First-principles data

crystal  system  theory  remark  result
hydroxylated α-cristobalite SiO<sub>2</sub>(101) with 4.9 single silanols per nm²  reaction O-Hf(C5H5)2Me* + H2O → O-Hf(C5H5)2(OH)* + CH4 (co-reactant's ligand exchange; following O-H* + HfCp2Me2 → O-Hf(C5H5)2Me* + CH4; the grafted Hf is bonded to one O of the surface), 1.63 nm² cell  RPBE//r²SCAN+rVV10  r2SCAN+rVV10 missed its lab check on barriers; the saddle may be that of another motion  ΔE‡ (from the adsorbed state) 1.12 eV; E<sub>TS</sub> − E(separated reactants) 0.80 eV; reverse barrier from the adsorbed products 2.39 eV
hydroxylated α-Al2O3(0001), with 15.3 bridging OH per nm²  reaction O-AlEt2* + H2O2 → O-AlEt(OEt)* + H2O (oxidant's insertion; following O-H* + AlEt3 → O-AlEt2* + C2H6; the grafted Al is bonded to one O and one OH of the surface), 1.37 nm² cell  rev-vdW-DF2//r²SCAN+rVV10  not checked against measurements  ΔE‡ (from the adsorbed state) 0.32 eV; E<sub>TS</sub> − E(separated reactants) -0.50 eV; reverse barrier from the adsorbed products 4.28 eV; ΔE‡_overall, largest rise from any state to a subsequent one, desorption step included 0.46 eV
β-Si3N4(0001) with 6.0 OH and 6.0 NH per nm²  etch step (*N)2(*NH)SiF + HCl(g) → (*N)(*NH)SiClF + *NH (HCl breaking the Si-N back bond (to *N)), 1.50 nm² cell  HSE06-D3(BJ)//r²SCAN+rVV10 with a ωB97M-V cluster correction  r2SCAN+rVV10 missed its lab check on barriers; the surface is metastable, as it has a lower form  barrier height ΔE‡ above the adsorbed pre-reaction complex 1.62 eV
dimerized Ge(100)-(2×1), θ(H) = 1 ML, one H on every dimer atom  reaction Ge-H* + AlMe2(OiPr) → Ge-Me* + AlHMe(OiPr) (ligand's swap with surface hydrogen), 1.28 nm² cell  HSE06-D3(BJ)//r²SCAN+rVV10  not checked against measurements  ΔE‡ (from the adsorbed state) 1.13 eV; E<sub>TS</sub> − E(separated reactants) 0.38 eV; reverse barrier from the adsorbed products 0.97 eV; ΔE‡_overall, largest rise from any state to a subsequent one, desorption step included 1.13 eV
adsorbate-free RuO<sub>2</sub>(110)  etch step NF3(g) → F (on 1 Ru) + NF2 (on 1 Ru) (NF3 breaking its N-F bond), 1.18 nm² cell  rev-vdW-DF2//r²SCAN+rVV10  not checked against measurements; its electronic state is in doubt; r2SCAN+rVV10's magnetism here may be an artefact  barrier height measured from the adsorbed state 0.07 eV; E<sub>TS</sub> − E<sub>separated</sub> reactants -0.63 eV; reverse reaction barrier 1.96 eV; maximum energy climb along the reaction path, from any state to a later one 0.07 eV
hydroxylated monoclinic-phase HfO<sub>2</sub>(-111) at 2.3 terminal OH, 2.3 bridging OH and 2.3 H<sub>2</sub>O per nm²  reaction O-H* + Si2Cl6 → O-Si(SiCl3)Cl2* + HCl (first ligand exchange; SiCl3 = trichlorosilyl), 1.31 nm² cell  RPBE//r²SCAN+rVV10  r2SCAN+rVV10 missed its lab check on barriers; other bonds change too; the saddle covers only part of the step  activation barrier, largest rise from a minimum to a saddle 0.35 eV; barrier height measured from the separated reactants 0.84 eV; reverse energy barrier starting from an intermediate 0.75 eV; effective activation barrier E<sub>eff</sub> (maximum height of any state above any preceding state, desorption included) 0.84 eV
bare c(4×4)β-reconstructed GaAs(001) surface  reaction GeH4(g) → GeH3* + H* (dissociative adsorption) at the two atoms of one dimer (bare As and bare As), the dimer is the middle one of its block, 1.28 nm² cell  r²SCAN+rVV10  this method missed its lab check on barriers  ΔE‡ (from the adsorbed state) 1.65 eV; E<sub>TS</sub> − E(separated reactants) 1.40 eV; overall barrier height, largest energy difference between any state and a later, higher one 1.65 eV
otherwise clean adatom-terminated Ge(111)(2×2)  reaction H* + H* → H2(g) (recombinative desorption) at an adatom and the nearest rest atom (Ge-H and Sn-H), 1.66 nm² cell  rev-vdW-DF2//r²SCAN+rVV10  r2SCAN+rVV10 missed its lab check on barriers  E<sub>a</sub> 0.91 eV; reverse barrier from the adsorbed products 1.15 eV
hydroxylated β-Ga2O3(010), with 5.8 terminal OH and 5.8 bridging OH per nm²  reaction O-Sn(NMe2)3* + H2O → O-Sn(NMe2)2(OH)* + HNMe2 (co-reactant's ligand exchange; following O-H* + Sn(NMe2)4 → O-Sn(NMe2)3* + HNMe2; the grafted Sn is bonded to one O and one OH of the surface), 1.37 nm² cell  HSE06-D3(BJ)//r²SCAN+rVV10  r2SCAN+rVV10 missed its lab check on barriers; a higher saddle may lie on the way; the reference surface relaxed to a lower form; the saddle may be that of another motion  ΔE‡ (from the adsorbed state) 1.42 eV; E<sub>TS</sub> − E(separated reactants) 0.64 eV; reverse barrier from the adsorbed products 0.64 eV
(2×1) Si(100) with one bromine atom chemisorbed on each atom of the surface dimers  etch step (*Si)2SiBr2 + H2O(g) → (*Si)SiBr2(OH) + *SiH (H2O breaking the Si-Si back bond; once the site has reacted with 1 Br2), 1.18 nm² cell  RPBE//r²SCAN+rVV10  r2SCAN+rVV10 missed its lab check on barriers; includes the strain of a crowded layer; one ligand starts as a bridge to another atom; other bonds change too  barrier height ΔE‡ above the adsorbed pre-reaction complex 0.90 eV; energy of the transition state with respect to the infinitely separated reactants 0.97 eV; E<sub>a</sub>,rev 1.66 eV; ΔE‡_overall (maximum of E<sub>j</sub> − E<sub>i</sub> with state j after state i) 0.97 eV
bare Ti(0001) facet  reaction ZnEt2 → ZnEt* + Et* (dissociative adsorption), 1.19 nm² cell  rev-vdW-DF2//r²SCAN+rVV10  r2SCAN+rVV10 missed its lab check on barriers; its electronic state is in doubt; may bind too weakly, as it quenches the slab's magnetism in r2SCAN+rVV10; r2SCAN+rVV10's magnetism here may be an artefact  ΔE‡ (from the adsorbed state) 0.61 eV
amorphous InGaZnO<sub>4</sub> with a surface OH concentration of 6.9 per nm²  reaction O-H* + SiMe3(NMe2) → O-SiMe3* + HNMe2 (first ligand exchange), 1.16 nm² cell  RPBE//r²SCAN+rVV10  r2SCAN+rVV10 missed its lab check on barriers; one patch of a glass that a learned potential made  activation barrier, largest rise from a minimum to a saddle 0.69 eV; E<sub>TS</sub> − E(separated reactants) 1.08 eV; reverse activation energy, taken as the largest rise from a minimum to a saddle point 1.36 eV
amorphous Si<sub>2</sub>N<sub>2</sub>O terminated with 1.7 NH<sub>2</sub>, 3.4 OH and 3.4 NH groups per nm²  etch step (*NH)2(*O)SiF + H2O(g) → (*NH)2SiF(OH) + *OH (H2O breaking the Si-O back bond), at the Si that starts bonded to F at 1.59, O at 1.64, N at 1.69 and N at 1.71 Å, whose 1.64 Å bond breaks, 1.18 nm² cell  RPBE//r²SCAN+rVV10  r2SCAN+rVV10 missed its lab check on barriers; a lower path may exist; its edge-sharing tetrahedra may be unusually reactive; one patch of a glass that a learned potential made; one site of one small amorphous model; the surface is metastable, as it has a lower form  barrier height ΔE‡ above the adsorbed pre-reaction complex 1.92 eV; energy of the transition state with respect to the infinitely separated reactants 1.87 eV; E<sub>a</sub>,rev 2.02 eV
bare Ta(110) facet  reaction Hf(NMe2)4 → Hf(NMe2)3* + NMe2* (dissociative adsorption), 1.23 nm² cell  r²SCAN+rVV10  this method missed its lab check on barriers  ΔE‡ (from the adsorbed state) 0.42 eV; E<sub>TS</sub> − E(separated reactants) -3.10 eV; E<sub>a</sub>,rev 0.06 eV
clean (101) facet of anatase TiO<sub>2</sub>  reaction Ti(OiPr)4 → Ti(OiPr)3* + OiPr* (dissociative adsorption), 1.16 nm² cell  RPBE//r²SCAN+rVV10  r2SCAN+rVV10 missed its lab check on barriers; a higher saddle may lie on the way; crowded by its periodic images; the saddle covers only a later part of the step  ΔE‡ (from the adsorbed state) 0.12 eV; E<sub>TS</sub> − E(separated reactants) 1.05 eV; overall barrier height, largest energy difference between any state and a later, higher one 1.05 eV
(100) face of β-ZrF<sub>4</sub>  ligand transfer F* + SiHCl(CH3)2 → H* + SiFCl(CH3)2, which hands H to a top Zr atom (originally bonded to 6 F), 1.54 nm² cell  ωB97M-V//r²SCAN+rVV10  r2SCAN+rVV10 missed its lab check on barriers; a lower path may exist  barrier height measured from the adsorbed state 0.95 eV; E<sub>TS</sub> − E<sub>separated</sub> reactants 0.28 eV; reverse barrier from the adsorbed products 0.49 eV; max_(i<j) (E<sub>j</sub> − E<sub>i</sub>) along the reaction path, including desorption 1.62 eV
bare Pd(111) facet  reaction MoCl5 → MoCl4* + Cl* (dissociative adsorption), 1.05 nm² cell  r²SCAN+rVV10  this method missed its lab check on barriers; r2SCAN+rVV10's magnetism here may be an artefact  ΔE‡ (from the adsorbed state) 0.13 eV; E<sub>TS</sub> − E(separated reactants) -3.78 eV; E<sub>a</sub>,rev 0.19 eV
Si<sub>0.5</sub>Ge<sub>0.5</sub>(100) with Si–OH and Ge–H on every dimer, alternating between the two sides of the row  etch step (*GeH)(*Si)2Si(OH) + HF(g) + HF(g) → (*GeH)(*Si)2SiF + HF(g) + H2O(g) (HF replacing OH, with a second HF as the proton's relay), at the Si that starts bonded to O at 1.66, Si at 2.35, Si at 2.36 and Ge at 2.47 Å, whose 1.66 Å bond breaks, 1.22 nm² cell  HSE06-D3(BJ)//r²SCAN+rVV10 with a ωB97M-V cluster correction  r2SCAN+rVV10 missed its lab check on barriers; one random arrangement of the alloy  barrier height ΔE‡ above the adsorbed pre-reaction complex 1.01 eV; energy of the transition state with respect to the infinitely separated reactants -0.31 eV; reverse barrier from the adsorbed products 0.85 eV; ΔE<sub>overall</sub> (maximum of later-state minus earlier-state energy, incl. desorption) 1.01 eV
otherwise bare InN(10-10)  reaction NH3(g) + Cl* → NH2* + HCl(g) (exchange with a surface group; the molecule's H atom bonds to the surface group's Cl atom, and the rest of the molecule stays on the surface) at a surface In atom, a neighbouring N bears H, 1.61 nm² cell  r²SCAN+rVV10  not checked against measurements; a higher saddle may lie on the way; the barrier may be largely the molecule's release from another site; the products lie above the transition state; the saddle covers only part of the step; the saddle may be that of another motion  ΔE‡ (from the adsorbed state) 1.31 eV; E<sub>TS</sub> − E(separated reactants) -0.41 eV; ΔE‡_overall, largest rise from any state to a subsequent one, desorption step included 2.70 eV
otherwise bare GaSb(110)  reaction PH2* + H* → PH* + H2(g) (elimination from an adsorbed fragment; the group's H leaves with the other site's H) at two bonded surface atoms (Ga-PH2 and Sb-H), 1.58 nm² cell  rev-vdW-DF2//r²SCAN+rVV10  not checked against measurements; a higher saddle may lie on the way  E<sub>a</sub> 1.13 eV; reverse barrier from the adsorbed products 0.84 eV
GaN(0001) with 75 % F coverage relative to top-layer Ga  ligand transfer F* + AlCl(CH3)2 → CH3* + AlFCl(CH3), which hands CH3 to a top Ga atom (originally bonded to 3 N and 3 F), 1.40 nm² cell  RPBE//r²SCAN+rVV10  r2SCAN+rVV10 missed its lab check on barriers; a barrierless path may exist; a bond has opened before the start, over an unknown barrier; other bonds change too; the polar slab has an unscreened field  barrier height measured from the adsorbed state 0.26 eV; max_(i<j) (E<sub>j</sub> − E<sub>i</sub>) along the reaction path, including desorption 1.99 eV
H-terminated 4H-SiC(0001) (one H per surface Si atom)  etch step (*C)3Si• + SF4(g) → (*C)3SiF + SF3(g) (the dangling bond taking F from SF4), 0.98 nm² cell  RPBE//r²SCAN+rVV10  r2SCAN+rVV10 missed its lab check on barriers; on the hexagonally stacked one of this polytype's two terraces; semilocal DFT tends to lower or remove radicals' barriers  barrier height ΔE‡ above the adsorbed pre-reaction complex 0.29 eV; energy of the transition state with respect to the infinitely separated reactants 0.45 eV; reverse barrier from the adsorbed products 2.77 eV; ΔE<sub>overall</sub> (maximum of later-state minus earlier-state energy, incl. desorption) 0.45 eV
alpha-AlF<sub>3</sub> (01-12) slab with one surplus AlF<sub>3</sub> formula unit on the surface  ligand transfer F* + Ga(NMe2)3 → NMe2* + GaF(NMe2)2, which hands NMe2 to the added Al atom (originally bonded to 5 F), 1.92 nm² cell  rev-vdW-DF2//r²SCAN+rVV10  r2SCAN+rVV10 missed its lab check on barriers; a higher saddle may lie on the way; the saddle may be that of another motion  barrier height measured from the adsorbed state 1.41 eV; E<sub>TS</sub> − E<sub>separated</sub> reactants -0.55 eV; reverse barrier from the adsorbed products 1.42 eV
bare TiN(100)  reaction InMe3 → InMe2* + Me* (dissociative adsorption), 1.16 nm² cell  RPBE//r²SCAN+rVV10  r2SCAN+rVV10 missed its lab check on barriers; a structure isn't fully relaxed  ΔE‡ (from the adsorbed state) 0.70 eV; E<sub>TS</sub> − E(separated reactants) 0.87 eV; E<sub>a</sub>,rev 0.11 eV; overall barrier height, largest energy difference between any state and a later, higher one 0.87 eV
clean (10-10) face of AlN  reaction C3H8(g) → CH(CH3)2* + H* (dissociative adsorption; CH(CH3)2 goes to the Al atom and H to the N atom) at two bonded surface atoms (bare Al and bare N), 1.23 nm² cell  r²SCAN+rVV10  this method missed its lab check on barriers  ΔE‡ (from the adsorbed state) 0.84 eV; E<sub>TS</sub> − E(separated reactants) 0.24 eV; E<sub>a</sub>,rev 1.83 eV; overall barrier height, largest energy difference between any state and a later, higher one 0.84 eV